First-principles data

At the HISS level, a single aluminum vacancy near the interface of fully strained Al0.25Ga0.75N on (0001)-oriented GaN (1.0 Å into the Al0.25Ga0.75N from interface 2, the N face, (000-1), of GaN against Al0.25Ga0.75N, at a site bonded to 4 N) (remark: one site in one model; the same calculation in HSE06 missed its lab check) shows an effective electron correlation energy, U_eff, of the defect in charge state -1 of 0.60 eV and an effective electron correlation energy, U_eff, of the defect in charge state -2 of 0.43 eV.